First-principles data

We ran GGA-PBEsol on B4 magnesium selenide and found that its hole conductivity effective mass (directional harmonic mean) is 0.483 m0.

We ran r²SCAN+rVV10 on KF [Fm-3m] (remark: doubtful) and found that its hole conductivity effective mass (directional harmonic mean) is 2.784 m0.